We ran PBEsol on the neutral Nᵢ defect in Co₄GeSi₃ (R3, No. 146) (32-atom cell) (remark: doubtful) and found that its greatest distance moved by any host atom is 0.321 angstrom.
When the neutral Srᵢ defect in Sr₄PtAu₃As₄ (P6₃/mmc, No. 194) (24-atom cell) is calculated with PBE, the greatest distance moved by any host atom is 1.110 angstrom.
When the neutral Oᵢ defect in BN (Fmm2, No. 42) (24-atom cell) is calculated with rev-vdW-DF2, the greatest distance moved by any host atom is 0.242 angstrom.
We ran r²SCAN on a neutral H interstitial in In4Te5S (Cm) (30-atom cell) and found that its greatest distance moved by any host atom is 0.362 angstrom.
When a neutral O interstitial in CdNiO2 (R-3m) (32-atom cell) is calculated with PBEsol, the greatest distance moved by any host atom is 0.608 angstrom.
We ran PBEsol on the neutral Cᵢ defect in Nb (32-atom cell) and found that its greatest distance moved by any host atom is 0.421 angstrom.
We ran PBE on the neutral Znᵢ defect in MgZn₃O₄ (R3m, No. 160) (32-atom cell) and found that its greatest distance moved by any host atom is 0.200 angstrom.
We ran PBE on the neutral Csᵢ defect in CsCl-type CsI (Pm3̄m, No. 221) (32-atom cell) and found that its greatest distance moved by any host atom is 1.350 angstrom.
When a neutral H interstitial in AlVC2 (R3m) (28-atom cell) is calculated with PBEsol, the greatest distance moved by any host atom is 0.169 angstrom.
When the neutral Pbᵢ defect in alpha-Na₂MgPb (32-atom cell) is calculated with r²SCAN, the greatest distance moved by any host atom is 0.398 angstrom.
When the neutral Cuᵢ defect in Pb₃SSeTe (P3m1, No. 156) (24-atom cell) is calculated with r²SCAN, the greatest distance moved by any host atom is 0.195 angstrom.
When the neutral Hᵢ defect in K₂NiF₄ (Fmmm, No. 69) (28-atom cell) is calculated with PBEsol, the greatest distance moved by any host atom is 0.761 angstrom.